With r2SCAN meta-GGA, we obtain for Al2GaInN4 (No. 82) (under biaxial strain of -1.5% in the (001) plane) an out-of-plane strain ε⊥ for the (001) orientation of 1.675 %.
With DFT (PBEsol), we obtain for Ti2Ba3S6 (No. 139) (under biaxial strain of -1% in the (001) plane) an out-of-plane strain ε⊥ for the (001) orientation of 0.629 %.
Calculations on Zn3BeTe4 (No. 121) (under biaxial strain of +1% in the (001) plane) with r2SCAN meta-GGA yield an out-of-plane strain ε⊥ for the (001) orientation of -1.025 %.
Calculations on ordered Rb2S0.5Se0.5 (No. 123) (under biaxial strain of -1% in the (001) plane) with r2SCAN meta-GGA yield an out-of-plane strain ε⊥ for the (001) orientation of 0.777 %.
Calculations on K2RbH2F (No. 139) (under biaxial strain of +1.5% in the (001) plane) with r2SCAN meta-GGA yield an out-of-plane strain ε⊥ for the (001) orientation of -0.537 %.
With r2SCAN meta-GGA, we obtain for ordered MgS0.5Se0.5 (No. 122) (under biaxial strain of -1% in the (001) plane) an out-of-plane strain ε⊥ for the (001) orientation of 1.358 %.
With HSE06 hybrid DFT, we obtain for Ca3SnSe4 (P4/mmm) (-1.6% biaxial strain in the (001) plane) an out-of-plane strain ε⊥ for the (001) orientation of 0.525 %.
Calculations on Ruddlesden–Popper Ti3Sr4O10 (under biaxial strain of +0.5% in the (001) plane) with r2SCAN meta-GGA yield an out-of-plane strain ε⊥ for the (001) orientation of -0.325 %.
With r2SCAN meta-GGA, we obtain for Pt3Pd (I4/mmm) (+3% biaxial strain in the (001) plane) an out-of-plane strain ε⊥ for the (001) orientation of -4.571 %.
Calculations on BiIn2Au2Sb (No. 115) (under biaxial strain of +1% in the (001) plane) with r2SCAN meta-GGA yield an out-of-plane strain ε⊥ for the (001) orientation of -1.165 %.
With r2SCAN meta-GGA, we obtain for ordered MgSe0.2Te0.8 (No. 119) (under biaxial strain of -3% in the (001) plane) an out-of-plane strain ε⊥ for the (001) orientation of 3.949 %.
Calculations on stannite CdCu2SiTe4 (No. 121) (under biaxial strain of +1.5% in the (001) plane) with HSE06 hybrid DFT yield an out-of-plane strain ε⊥ for the (001) orientation of -1.813 %.
Calculations on Sn3NiBa (No. 107) (under biaxial strain of +1% in the (001) plane) with r2SCAN meta-GGA yield an out-of-plane strain ε⊥ for the (001) orientation of -0.717 %.
Calculations on SrRuP (P4/nmm) (-2.4% biaxial strain in the (001) plane) with r2SCAN meta-GGA yield an out-of-plane strain ε⊥ for the (001) orientation of 1.878 %.
With r2SCAN meta-GGA, we obtain for Rb5AuI4 (I4/mmm) (+1% biaxial strain in the (001) plane) an out-of-plane strain ε⊥ for the (001) orientation of -0.190 %.
Calculations on ScNbO4 (Cmc21) (+2.4% biaxial strain in the (001) plane) with HSE06 hybrid DFT yield an out-of-plane strain ε⊥ for the (001) orientation of -1.159 %.